hexagonal NaPt3B (P6/mmm, No. 191), neutral B vacancy, supercell size: 30 atoms by PBE → density of states within about 0.4 eV of the Fermi energy 0.357 states/eV per atom
cubic MoCoSi (F-43m, No. 216), (110) slab, 9.8 Å thick layer by PBE → surface formation energy 1.8 J m⁻²
orthorhombic NbTi3Si4 (Pmmm, No. 47), neutral Si vacancy (site 2 of 2), relative to the pure elements, supercell of 32 atoms by PET-MAD-S 1.6 (machine-learned potential) → formation enthalpy 1.4 eV
orthorhombic FeNi2Zn (Pmmm, No. 47) by MACE-MPA-0 (machine-learned potential) → volume 12 Å3/atom
tetragonal WSi2 (I4/mmm), (101) surface, 12.0 Å film by PBE → density of states within about 0.2 eV of the Fermi energy 0.433 states/eV per atom
tetragonal ordered ZnSe0.5S0.5 (P-4m2, No. 115) by LDA → polycrystalline shear modulus in the Voigt-Reuss-Hill approximation 34.05 GPa, E_VRH 89.27 GPa, elastic stiffness constant C11 133.3 GPa, elastic stiffness constant C12 38.36 GPa, elastic stiffness constant C13 64.52 GPa, elastic stiffness constant C33 106.8 GPa
monoclinic Tl3AsSeS2 (Cm, No. 8) by PBE → mean S NN distance 2.274 Å, mean Se NN distance 2.449 Å
GaAl3B2AsP5 (Cm) by PBE → E_form -0.3 eV per atom
monoclinic LiSbSe2 (Cm, No. 8), (010) slab, 11.2 Å thick layer by HSE06@PBE → computed electronic band gap 0.4 eV
tetragonal ordered Sc0.5In0.5N (P4/mmm, No. 123), (110) slab, 9.1 Å thick layer by r2SCAN → electron affinity (EA) 3.5 eV
orthorhombic ordered In0.5Ga0.5Sb (Pmn2_1, No. 31) by MACE-MPA-0+D3(BJ) (machine-learned potential) → volume 32 Å3/atom
monoclinic HfSSe (C2/m, No. 12), two-dimensional (2D) nanosheet, 2L by HSE06@PBE → electron affinity (EA) 4.8 eV
trigonal ordered In0.5Ga0.5Se (P3m1, No. 156), two-dimensional (2D) nanosheet, 1L nanosheet by HSE06+D3(BJ) → computed minimum vertical band gap 2.526 eV
rhombohedral YLuSc2O6 (R3, No. 146) by PBEsol → orientationally averaged electronic relative permittivity εr,∞ 4.572, direction-averaged n(0) 2.138, optical birefringence (extraordinary minus ordinary) -0.071
monoclinic HfPtS2Te2 (Pm, No. 6) by PBE+D3(BJ) → volume 23 Å3/atom
tetragonal silver indium sulfide, neutral Ag vacancy, supercell size: 32 atoms by r2SCAN → average displacement of first-nearest-neighbor atoms away from the defect site -0.124 Å, maximum host-atom displacement 0.130 Å
rhombohedral Au4Cu (R-3m, No. 166), (10-11) slab, 5.0 Å thick layer by PBEsol → density of states within about 0.2 eV of the Fermi energy 0.319 states/eV per atom
wurtzite silicon carbide, neutral antisite Si on the C sublattice, supercell size: 36 atoms, chemical potential limit: C-rich by PBE (remark: doubtful: it includes the strain energy of another functional's geometry) → formation enthalpy 5.0 eV
TiMo2NiGe8 (Pm) by PBE → density of states within about 0.4 eV of the Fermi energy 0.365 states/eV per atom
tetragonal ordered Si0.5Ge2.5N4 (I-4, No. 82), Ga on the Ge site (site 2 of 2), 20% Ga doping by LDA (remark: doubtful: the moment doesn't fit the electron count, so bands are partly filled on this k-mesh) → total magnetic moment per cell 0.896 μ_B, maximum local spin moment 0.122 μ_B
monoclinic GaAl2BAs4 (Pm, No. 6) by r2SCAN → cell length a 6.350 Å, b-axis lattice constant 3.825 Å, cell parameter along the c axis 6.726 Å
LaAlTe3 (I-4m2), (100) surface, 4.4 Å film by PBEsol → surface formation energy 0.4 J m⁻²
trigonal WSSe (P-3m1, No. 164), two-dimensional (2D) nanosheet, 2L by HSE06@PBE → ionization energy 4.7 eV
hexagonal NbC (niobium carbide) (P6_3/mmc, No. 194), (0001) slab, 11.1 Å thick layer by MACE-MPA-0 (machine-learned potential) → surface formation energy 2.0 J m⁻² [measured: NbC (Fm-3m): mean surface energy 2.35 J/m²]